DFT results

Q: What does HSE06 ΔSCF on r2SCAN geometries give for the S-Sc pair (S(N)–Sc(Ga)) in GaN (gallium(III) nitride) (charge +1, atom: Sc with 4 N at 2.03 to 2.44 Å and 1 S at 2.48 Å, part of the defect) (remark: such values missed their lab check, which had only other elements)?
A: The Sc 2p core-level binding energy shift relative to substitutional Sc on the Ga site in charge state 0 is 0.39 eV.

Q: What does rev-vdW-DF2 give for the reaction ZrF* → Zr* + F* on Si-terminated ZrSi2(021) (axes c < a < b) (remark: this method puts whole depositions too far uphill)?
A: The ΔE_rxn (species adsorbed separately) is 0.88 eV.

Q: What does PBE0-D3(BJ) on r2SCAN+rVV10 geometries give for the reaction Zr-O + H2S → Zr-SH + H-O of one molecule with one Zr-O bond in ZrO₂ glass (at one Zr–O–Zr linkage of 146°, 1.96 Å breaking bond selected for a low-energy final state, target Zr bonded to 6 O, leaving O to 2 Zr) (remark: the same calculation in r2SCAN+rVV10 missed its lab check on reaction energies; a learned potential made the glass; other bonds change too; the search is unsure in glasses with a metal)?
A: The reaction energy ΔE referenced to the isolated molecule and the bare glass, negative if favorable is 0.03 eV.

Q: What does PBEsol on HSE06 geometries give for La on Hf's site in HfO2 (space group Pca21) (charge +2, spin 3/2, about C1 symmetry) (remark: a lower, rearranged state exists; the ground state is unsure; the defect's images may have set the spin's place; the electron may be partly the host's own)?
A: The spin population summed over all Hf atoms is -0.07 electrons, the spin population summed over all La atoms is 0.05 electrons and the spin population summed over all O atoms is 3.01 electrons.

Task: estimate the LDA + Kubo-Greenwood on PBEsol geometries result for Mg randomly substituted for Si in NiSi (nickel monosilicide) (space group No. 62) (c = 6.2/100 per lattice site, or 12% relative to Si sites only, static ions, directional average) (remark: a cell changed shape, which a film might not allow).
Answer: electrical resistivity in the T → 0 limit 50.1 μΩ cm and residual resistivity per unit defect concentration 8.0 μΩ cm per % of sites

Q: What does ωB97M-V//r2SCAN+rVV10 give for the reaction SiH2(g) → SiH2* (addition to dangling bonds; the Si atom bridges the two sites) at two bonded surface atoms (bare C and bare C) on (110) surface of diamond covered with hydrogen except at the reaction site (in-plane supercell area 1.07 nm²) (remark: not checked against measurements; a structure isn't fully relaxed)?
A: The overall reaction energy, from the separated reactants to the product is -3.36 eV.

Q: What does rev-vdW-DF2 give for MoO₂Cl₂* on Si-terminated tetragonal MoSi₂(112) with I* preadsorbed at 5.6 nm⁻² (slab cell with a surface area of 1.24 nm²) (remark: this method missed its lab check on clean surfaces; the surface itself rearranges; the layer rearranges into a higher form than its reference, and a lower one may exist; an adsorbed state may be short-lived; the search may have missed a lower arrangement of the layer)?
A: The weakening of adsorption relative to the clean surface (positive if weaker) is 1.29 eV.

Task: estimate the DD-RSH-CAM result for interstitial Ni in MgAl2O4 spinel (space group Fd-3m) (remark: a lower state may be missing; a charge may not be stable; this method missed its lab check).
Answer: lowest stable charge state -2 e